DFT results

Within r²SCAN, Ca₈In₂SiN₄ (Ibam) is found to have a mean Bader charge on calcium atoms of 1.35 e, a mean Bader charge on indium atoms of -2.48 e, a mean Bader charge on silicon atoms of 3.09 e and a mean Bader charge on nitrogen atoms of -2.23 e.
Within r²SCAN, Ti₃VIn₂N₂ (P3m1) is found to have a mean Bader charge on titanium atoms of 1.41 e, a mean Bader charge on vanadium atoms of 1.15 e, a mean Bader charge on indium atoms of -0.80 e and a mean Bader charge on nitrogen atoms of -1.90 e.
Within r²SCAN, Co4PtAl5 (P4/mmm) is found to have a mean Bader charge on cobalt atoms of -2.01 e, a mean Bader charge on platinum atoms of -2.02 e and a mean Bader charge on aluminum atoms of 2.01 e.
MnVI₄ (P2/m) was studied in r2SCAN+U+rVV10, where its mean Bader charge on manganese atoms equals 1.21 e, its mean Bader charge on vanadium atoms equals 1.22 e and its mean Bader charge on iodine atoms equals -0.61 e.